Simulation summary

1. the gas-phase reaction Al(CH3CH(CH3)O)(CH3)2 + cyclo[OSiH2OSiH2OSiH2] → Al(OSiH2OSiH2OSiH2OCH(CH3)2)(CH3)2, second reactant: a molecular model of a siloxane ring of three Si; surface modeled: silica: transition-state theory with Eckart tunneling on ωB97M-V//ωB97X-D3(BJ) (remark: not checked against measurements; overstated, as the saddle lies below the reactants) log10 of the rate constant in cm³ molecule⁻¹ s⁻¹ (100 °C, high-pressure limit) -9.6, log10 of the rate constant in cm³ molecule⁻¹ s⁻¹ (200 °C, high-pressure limit) -9.5, log10 of the rate constant in cm³ molecule⁻¹ s⁻¹ (300 °C, high-pressure limit) -9.8, log10 of the rate constant in cm³ molecule⁻¹ s⁻¹ (400 °C, high-pressure limit) -10.5
2. In-Zn-O in the amorphous phase (In:Zn at. ratio 1:2), In atom (neighbours O at 2.05, 2.08, 2.10, 2.18 and 2.63 Å; nearest metal Zn at 2.89 Å; 2.15 Å from the defect) at an O vacancy (charge +1; the missing O was bonded to 2 In and 1 Zn; nearest metals Zn at 1.7 Å, In at 2.1 Å, In at 2.1 Å, Zn at 2.9 Å and Zn at 3.2 Å): LAK on r2SCAN geometries (remark: not checked against measurements; a learned potential made the glass; the isotropic part lacks core polarization; this form is never the stable one in HSE06) isotropic ¹¹⁵In hyperfine coupling 37.0 MHz, principal ¹¹⁵In hyperfine value (smallest in size) 15.0 MHz, principal ¹¹⁵In hyperfine value (middle in size) 20.0 MHz, principal ¹¹⁵In hyperfine value (largest in size) 77.0 MHz
3. OH-terminated α-quartz SiO2(0001) (geminal silanols, 9.7 OH/nm²), etch step (*O)2SiF2 + CF4(g) → (*O)SiF3 + *OCF3 (CF4 breaking the Si-O back bond), 1.44 nm² surface cell: r2SCAN+rVV10 (remark: charges from the smooth valence density) total Bader charge of the atoms that came from the gas (at the transition state) -0.10 e, total Bader charge of the atoms that came from the gas (with the products adsorbed) -0.31 e
4. adsorbed Si2H6 on clean AlN(10-10), associative (non-dissociative) adsorption at 1.08 nm⁻²: HSE06-D3//r2SCAN+rVV10 (remark: not checked against measurements; at best metastable, as a reacted form is lower in r2SCAN+rVV10) adsorption energy (negative if bound) -1.07 eV
5. bare (111)-oriented rhodium surface, C atom (in C5O5W; bonded to O and W, and to 3 Rh of the surface) of the adsorbed product of the step W(CO)5* → W(CO)4* + CO* (earlier: W(CO)6 dissociates at its bond to CO), θ = 1.01 nm⁻²: r2SCAN on r2SCAN+rVV10 geometries (remark: the product may have lower forms) Bader charge of C (ground state) 0.62 e, Bader charge of C (with the core hole, counting its charge) -0.11 e, adsorbate's gain of Bader electrons with the core hole (which overstates the charge transfer) 1.22
6. wurtzite AlN with Dy on 25% of the cation sites, stress-free, one quasi-random Al36Dy12N48 cell: r2SCAN+rVV10 (remark: this method missed its lab check) electromechanical coupling kt² 10.3 %
7. H2 adsorbed on fluorinated monoclinic HfO2(001) with 7.6 bridging F per nm², associative (non-dissociative) adsorption at 0.95 nm⁻²: RPBE-D3//r2SCAN+rVV10 (remark: not checked against measurements; one of several forms of this termination; the surface is metastable, as it has a lower form) adsorption energy (negative if bound) -0.14 eV
8. gaseous Al(NMe2)⁺, doublet, cation of: (dimethylamido)aluminium: ωB97X-D3(BJ) Hirshfeld charge on the Al atom 0.56 e, Hirshfeld charge on the dimethylamido ligand 0.44 e, Hirshfeld spin population on the Al atom 0.04, Hirshfeld spin population on the dimethylamido ligand 0.96
9. Y-substituted SrTiO3 perovskite (2 Y replacing Sr, 1 Sr vacancy, 4-f.u. cell), configuration: lowest-energy found, stress: none, space group: Pm: DD-PBE0 on r2SCAN+rVV10 geometries (remark: not checked against measurements) calculated band gap 4.17 eV
10. gaseous Si(CH2Ph)(OMe)3, name: (benzyl)trimethoxysilane: ωB97X-D3(BJ) Hirshfeld charge on the Si atom 0.51 e, Hirshfeld charge on the benzyl ligand -0.06 e, least positive Hirshfeld charge on one methoxo ligand -0.15 e, most positive Hirshfeld charge on one methoxo ligand -0.14 e
11. methyl-terminated OSG (SiCOH) with Me/Si = 1.0 (Si22C22O33H66 cell), reaction Si-O + H2 → Si-H + H-O of one molecule with one Si-O bond, at one Si–O–Si linkage of 132°, 1.63 Å breaking bond selected for a low-energy saddle point, target Si bonded to 3 O and 1 C, leaving O to 2 Si: PBE0-D3(BJ) on r2SCAN+rVV10 geometries (remark: barely checked against measurements; the glass is a bond-switching model; probably about 0.2 eV too low, to judge by coupled cluster on molecules) transition-state energy (relative to the free gas and the empty glass) 2.39 eV, activation barrier (from the molecule's lowest state beside the bond) 2.51 eV
12. polar orthorhombic (Pca21) Hf0.5Zr0.5O2 with Al on 12.5% of the cation sites and Nb on 12.5% of the cation sites, stress-free, one quasi-random Hf12Zr12Al4Nb4O64 cell, uniform polarization reversal with the polar and spacer layers swapping roles: r2SCAN+rVV10 volume per cation site (at the transition state) 34.18 Å³, calculated band gap (at the transition state) 3.70 eV
13. surface reaction SiI2N(C(CH3)(NCH(CH3)2))(CH(CH3)2)(ads) → iPr-amd(ads) + SiI2(ads) on NiSi2(111) with Si termination, iPr-amd: N,N'-diisopropylacetamidinate: rev-vdW-DF2 (remark: this method missed its lab check; a reactant or product has no intact minimum; further bonds break past the saddle) activation barrier from the adsorbed reactant 0.68 eV
14. wet-etch step in which aqueous OH⁻ breaks the Si-Ge bond of the SiGe cluster model Si(OH)3-GeH3, 3 additional explicit water molecules, 1 M etchant, associative mechanism: LC-ωPBE-D3(BJ)/SMD//B3LYP-D4 (remark: this method missed its lab check) Gibbs energy of the reactant complex relative to the separated reactants (25 °C) -10.3 kJ/mol, Gibbs energy of the first transition state relative to the separated reactants (Si-O forms and H transfer, 25 °C) 44.7 kJ/mol, Gibbs energy of the first intermediate relative to the separated reactants (adduct, 25 °C) 15.2 kJ/mol, Gibbs energy of the second transition state relative to the separated reactants (Si-Ge breaks, 25 °C) 25.0 kJ/mol, Gibbs energy of the second intermediate relative to the separated reactants (with the bond broken and a new group on the center, 25 °C) -19.3 kJ/mol, Gibbs energy of the third transition state relative to the separated reactants (H transfer, 25 °C) -8.1 kJ/mol
15. gas-phase Cl⁻ elimination from SnCl2(AsH3)⁻ (a complex of weakly interacting fragments) to form SnCl(AsH3): ωB97M-V//ωB97X-D3(BJ) (remark: not checked against measurements) dissociation energy at 0 K 1.84 eV
16. W surface vacancy on bcc W(211), unreconstructed surface, larger 165-site supercell: DFT (PBEsol) (remark: the same calculation in r2SCAN missed its lab check on pure metals' adatoms) migration barrier (along [-111]) 1.48 eV, migration barrier (across [-111]) 2.20 eV